Calculations on Cs₂SCl₆ (Fm3̄m) with LDA (VWN) yield a theoretical band gap of 2.25 eV. With PBEsol, we obtain for Sc₂CF₂ (P3̄m1) a static dielectric constant of 25.2. Calculations on Sc₂Ru₂Al (Immm) with HSE06 yield a volume of 17.5 Å³ per atom. Calculations on AlInGa₂As₃Sb (Amm2) with LDA yield a lowest optical phonon at the zone centre (negative if imaginary) of 25.22 cm⁻¹. Calculations on Rh₂PtNiAl₄ (R3̄m) with PBEsol yield a volume of 13.1 Å³ per atom. Calculations on SiGe₃S₄Se₄ (P1) with PET-OMat-S (machine-learned potential) yield a formation energy of -0.35 eV per atom. With PBEsol, we obtain for V4InGa (C2/m) a lowest optical phonon at the zone centre (negative if imaginary) of 122.1 cm⁻¹. Calculations on KRbGa2F6 (P1) with r2SCAN yield a mean electron effective mass of 1.00 electron masses. Calculations on Hf₄SnC₂As (P6̄m2) with r2SCAN-L yield a density of states within about 0.2 eV of the Fermi level of 0.263 states/eV per atom. Calculations on In2Si2Te3S3 (Cm) with BEEF-vdW yield a hole mass (harmonic mean over directions) of 0.648 m_e and an energy of mixing from InSiTe3 and InSiS3 in the P-31m structure of 15.28 meV/atom. Calculations on In₂Ga₂Se₃Te (Cm) (+2% biaxial strain in the (100) plane, other dimensions held) with HSE06+D3(BJ) yield a theoretical smallest direct gap of 0.848 eV, an energy relative to the unstrained cell of 7.193 meV/atom and a mean in-plane stress, positive in tension of 2.038 GPa. Calculations on ScAgCuIn (F4̄3m) (+2% biaxial strain in the (001) plane) with SG4 yield a density of states within about 0.2 eV of the Fermi level of 0.380 states/eV per atom, a mean Fermi velocity of 5.853 10⁵ m/s, an energy relative to the unstrained cell of 3.776 meV/atom and a mean in-plane stress, positive in tension of 1.656 GPa.